Simulation summary

crystal  symmetry  theory  remark  result
V2O2IBr3  P1  rVV10  -  net magnetic moment 0.25 μB/atom
ZnMg₃S₂Te₂  Pmm2  GGA-PBEsol  doubtful  hole mass (harmonic mean over directions) 0.719 m_e